Computed values

orthorhombic MgAgP (magnesium silver phosphide) (Pnma, #62), -1.5% biaxial strain in the (001) plane by PBE -> volume 17.5 Å³ per atom